compound & space group & system & theory & remark & result & observed \\
\hline
Ba$_{3}$La$_{2}$Y$_{2}$O$_{9}$ & No. 146 & - & r2SCAN meta-GGA & - & harmonic average of the effective mass of holes over crystal directions 1.368 m0; energy relative to the composition-weighted average of Ba$_{3}$Y$_{4}$O$_{9}$ and Ba$_{3}$La$_{4}$O$_{9}$ in their R3 forms -5.739 meV/atom & - \\
CrPd5P & P4/mmm & Se substituting for P, 1 in 4 & DFT (PBEsol) & - & unit-cell parameter a 3.895 angstrom; c lattice constant 6.776 angstrom; average bond length at the dopant site (8 nearest neighbors) 2.467 angstrom; volume change per atom 1.615 % & - \\
Rh6SnPb & Cmmm & - & HSE06 hybrid DFT & - & E$_{f}$ -0.3 eV/atom & - \\
La$_{2}$Rh$_{2}$Zn & - & (001)-oriented film, about 12 Å thick (on the ordered crystal's own axes), with Cu for the outermost Rh & optB88-vdW & - & E$_{vac}$ − E$_{F}$ 3.2 eV & - \\
Cs2AgAuBr2Cl4 & Fmmm & - & DFT (PBEsol) & - & E$_{f}$ -1.1 eV/atom & - \\
W2Co3Ni3 & R32 & (10-10) surface, 5.8 Å film & EAM (force field) & - & specific surface energy 1.6 J/m² & - \\
NaTePO5 & P-1 & F substituting for O (site 5 of 5), 1 in 20 & r2SCAN0 & - & calculated HOMO-LUMO gap 2.665 eV; total spin magnetic moment of the cell 1 μ_B; largest local magnetic moment (spin contribution) 0.191 μ_B & - \\
NbW$_{3}$S$_{6}$Se$_{2}$ & No. 44 & neutral W vacancy defect (next to 3 S and 3 Se), 24-atom cell, from the pure elements & r2SCAN+D3(BJ) & - & defect formation enthalpy ΔH$_{f}$ 5.3 eV & - \\
Hf$_{2}$ZrNbN$_{4}$ & No. 187 & - & PET-MAD-S 1.6 (machine-learned potential) & - & atomic volume 11 Å^3/atom & - \\
SrCaInN & No. 63 & - & TM & - & DOS within ~0.4 eV of E$_{F}$ 0.371 states/eV per atom & - \\
VPt$_{4}$Pd$_{2}$(100) surface & No. 12 & 8.6 Å film & r2SCAN+SOC & doubtful: it includes the strain energy of another functional's geometry & specific surface energy 2.1 J/m² & - \\
stannite Cu$_{2}$HgGeS$_{4}$ & - & - & r2SCAN0 & - & calculated largest energy gap near the Fermi level 1.922 eV; calculated HOMO-LUMO gap 1.922 eV & Cu2HgGeS4 (high-temperature orthorhombic, Pmn21): band gap 1.6 eV \\
RhCu$_{5}$(10$\bar{1}$0) surface & No. 155 & 6.4 Å film & r2SCAN+SOC & - & DOS within ~0.2 eV of E$_{F}$ 0.553 states/eV per atom & - \\
Ni$_{7}$Zn$_{3}$ & No. 12 & - & DFT (PBEsol) & without LO-TO splitting & top zone-centre optical mode 288 cm^-1 & - \\
Ag$_{3}$Cu$_{7}$ & No. 123 & - & DFT (PBEsol) & - & lowest ω$_{opt}$(Γ) (< 0 if imaginary) 57.95 cm^-1 & - \\
Ga5Al3Sb8 & Amm2 & neutral Ga vacancy (site 2 of 3), 32-atom cell & r2SCAN meta-GGA & - & average outward displacement of the defect's nearest neighbors -0.245 angstrom; largest displacement magnitude among host-lattice atoms 0.255 angstrom & - \\